First-principles data

optB88-vdW gives Li₄TaBiNb₂O₁₂ (#146) (+1.5% uniaxial strain along [0001]) an electron effective mass m* of 2.45 m₀.
DFT (PBE) predicts that RbScTi₂O₆ (#121) has an electron effective mass m* of 1.33 m₀.
DFT (PBE) gives a freestanding sheet of BiInSb₄Te₉ (-1.6% biaxial strain in its plane) an electron effective mass m* of 0.48 m₀.
AM05 gives ferroelectric orthorhombic hafnium oxide (+2% uniaxial strain along [100]) (remark: doubtful) an electron effective mass m* of 1.52 m₀.